Simulation summary

Compound, Symmetry, System, Theory, Remark, Result
Sc2VRu3, Cmmm, 99Ru Mössbauer spectrum, r²SCAN, -, average isomer shift relative to Ru metal -0.04 mm/s
Hf2CuF11, C2/c, -, r²SCAN, -, elastic constant C11 153 GPa; elastic constant C12 63.6 GPa; elastic constant C13 4.7 GPa; elastic constant C22 206 GPa; elastic constant C23 20.5 GPa; elastic constant C33 107 GPa
Zr2ScAg2S6, P-31m, -, r²SCAN, -, mean Bader atomic volume of silver 18.4 Å³; mean Bader atomic volume of scandium 10.2 Å³; mean Bader atomic volume of zirconium 12.6 Å³; mean Bader atomic volume of sulfur 25.8 Å³
potassium fluoroberyllate, Pnma, -, r²SCAN, -, Be-site Vzz 0.052 ×10²¹ V/m²; EFG asymmetry parameter η at the Be site 0.97; absolute value of the nuclear quadrupole coupling constant of beryllium 0.067 MHz; Be NQR frequency ν_NQR (highest line) 0.038 MHz
Sr2PdSi3, Fmmm, -, r²SCAN, -, ΔHf -0.70 eV per atom
Rh3Ti2Y, P4/mmm, -, r²SCAN, -, atomic volume 16.5 A^3/atom
Bi2HgCaBa, Cmc2_1, -, HSE06, -, calculated lowest direct bandgap 0.12 eV; calculated band gap in the presence of spin-orbit coupling 0.00 eV
NiTiP, P-62m, -, r²SCAN, -, Ti-site Vzz -1.94 ×10²¹ V/m²; EFG asymmetry parameter η at the Ti site 0.02; absolute value of the nuclear quadrupole coupling constant of titanium 11.6 MHz; Ti NQR frequency ν_NQR (highest line) 2.48 MHz; Ni-site Vzz 1.06 ×10²¹ V/m²; EFG asymmetry parameter η at the Ni site 0.19
NpTh2BaN5, Immm, -, r²SCAN, -, density-of-states mass of conduction electrons 0.98 m₀; effective conduction band density of states (300 K) 2.4e+19 cm⁻³; energy offset of the next same-spin conduction band 0.25 eV; hole effective mass 1.9 m₀; mh* (DOS) 3.1 m₀; hole effective density of states (Nv) at 300 K 1.4e+20 cm⁻³
SmBaLiS3, Pnma, -, HSE06, 4f levels left out, calculated band gap Eg 2.72 eV
Ag2TaV2Se6, C2/m, -, r²SCAN, -, V-site Vzz -3.84 ×10²¹ V/m²; EFG asymmetry parameter η at the V site 0.76; absolute value of the nuclear quadrupole coupling constant of vanadium 4.83 MHz; V NQR frequency ν_NQR (highest line) 0.971 MHz
La2SrSe3, P-3m1, -, r²SCAN+rVV10, -, imaginary part of the interband dielectric function at 0.5 eV 13; imaginary part of the interband dielectric function at 0.75 eV 6.3; imaginary part of the interband dielectric function at 1 eV 28; imaginary part of the interband dielectric function at 1.25 eV 8.2; imaginary part of the interband dielectric function at 1.5 eV 3.6; imaginary part of the interband dielectric function at 2 eV 2.4